{"compound": "Sr4Ca8Mg", "space_group": "C2/m", "method": "r²SCAN", "elastic constant (C44) [GPa]": 13.5, "elastic constant (C55) [GPa]": 9.3, "elastic constant (C66) [GPa]": 6.3, "elastic constant (C15) [GPa]": 5.2, "elastic constant (C25) [GPa]": 2.7, "elastic constant (C35) [GPa]": -8.9}
{"compound": "MoMnAs2", "space_group": "Pmn2_1", "method": "r²SCAN", "elastic constant (C11) [GPa]": 189, "elastic constant (C12) [GPa]": 78.6, "elastic constant (C13) [GPa]": 65.7, "elastic constant (C22) [GPa]": 196, "elastic constant (C23) [GPa]": 90.7, "elastic constant (C33) [GPa]": 219}
{"compound": "PtTe2S6", "space_group": "C2/m", "method": "r2SCAN+rVV10", "elastic constant (C46) [GPa]": 0.7}
{"compound": "BaNb3S6", "space_group": "P6_3/mcm", "method": "r²SCAN", "elastic constant (C11) [GPa]": 149, "elastic constant (C12) [GPa]": 43.0, "elastic constant (C13) [GPa]": 23.6, "elastic constant (C33) [GPa]": 111, "elastic constant (C44) [GPa]": 19.2}
{"compound": "NbCoAu", "space_group": "Cmcm", "method": "r²SCAN", "elastic constant (C44) [GPa]": 73.4, "elastic constant (C55) [GPa]": 94.1, "elastic constant (C66) [GPa]": 66.1}
{"compound": "Sc3ZrO6", "space_group": "P2_1/m", "method": "r²SCAN", "elastic constant (C44) [GPa]": 104, "elastic constant (C55) [GPa]": 104, "elastic constant (C66) [GPa]": 62.1, "elastic constant (C15) [GPa]": 0.4, "elastic constant (C25) [GPa]": -1.4, "elastic constant (C35) [GPa]": -11.7}
{"compound": "Ta8W", "space_group": "I4/mmm", "method": "r²SCAN", "elastic constant (C11) [GPa]": 305, "elastic constant (C12) [GPa]": 165, "elastic constant (C13) [GPa]": 167, "elastic constant (C33) [GPa]": 312, "elastic constant (C44) [GPa]": 74.5, "elastic constant (C66) [GPa]": 78.2}
{"compound": "ScTiN", "space_group": "Pnma", "method": "r²SCAN", "elastic constant (C11) [GPa]": 315, "elastic constant (C12) [GPa]": 62.6, "elastic constant (C13) [GPa]": 33.5, "elastic constant (C22) [GPa]": 305, "elastic constant (C23) [GPa]": 56.6, "elastic constant (C33) [GPa]": 249}
{"compound": "Gd2GeI2", "space_group": "P-3m1", "method": "r2SCAN+rVV10", "elastic constant (C11) [GPa]": 72.3, "elastic constant (C12) [GPa]": 19.5, "elastic constant (C13) [GPa]": 11.0, "elastic constant (C33) [GPa]": 34.7, "elastic constant (C44) [GPa]": 8.3, "elastic constant (C14) [GPa]": -0.3}
{"compound": "BiIn2SbO8", "space_group": "Cmmm", "method": "r²SCAN", "elastic constant (C11) [GPa]": 409, "elastic constant (C12) [GPa]": 20.7, "elastic constant (C13) [GPa]": 140, "elastic constant (C22) [GPa]": 270, "elastic constant (C23) [GPa]": 121, "elastic constant (C33) [GPa]": 365}
{"compound": "Zr4Ni3Pd", "space_group": "Pmm2", "method": "r²SCAN", "elastic constant (C11) [GPa]": 188, "elastic constant (C12) [GPa]": 132, "elastic constant (C13) [GPa]": 104, "elastic constant (C22) [GPa]": 212, "elastic constant (C23) [GPa]": 124, "elastic constant (C33) [GPa]": 211}
{"compound": "ZrTi2Ru", "space_group": "Immm", "method": "r²SCAN", "elastic constant (C11) [GPa]": 270, "elastic constant (C12) [GPa]": 90.6, "elastic constant (C13) [GPa]": 82.9, "elastic constant (C22) [GPa]": 247, "elastic constant (C23) [GPa]": 88.0, "elastic constant (C33) [GPa]": 234}
{"compound": "La3Rh4P4", "space_group": "Immm", "method": "r²SCAN", "elastic constant (C44) [GPa]": 69.6, "elastic constant (C55) [GPa]": 65.8, "elastic constant (C66) [GPa]": 81.3}
{"compound": "Rb4MnF6", "space_group": "R-3c", "method": "r2SCAN+U", "elastic constant (C11) [GPa]": 47.6, "elastic constant (C12) [GPa]": 20.9, "elastic constant (C13) [GPa]": 18.9, "elastic constant (C33) [GPa]": 71.1, "elastic constant (C44) [GPa]": 16.4, "elastic constant (C14) [GPa]": -0.8}
{"compound": "KYBeF6", "space_group": "P2_1/m", "method": "r²SCAN", "elastic constant (C44) [GPa]": 45.2, "elastic constant (C55) [GPa]": 32.1, "elastic constant (C66) [GPa]": 18.0, "elastic constant (C15) [GPa]": -4.6, "elastic constant (C25) [GPa]": 8.6, "elastic constant (C35) [GPa]": 10.2}
{"compound": "Ca3Al3N5", "space_group": "P-1", "method": "r²SCAN", "elastic constant (C44) [GPa]": 79.7, "elastic constant (C55) [GPa]": 69.6, "elastic constant (C66) [GPa]": 76.2, "elastic constant (C14) [GPa]": -20.4, "elastic constant (C15) [GPa]": -1.5, "elastic constant (C16) [GPa]": -12.0}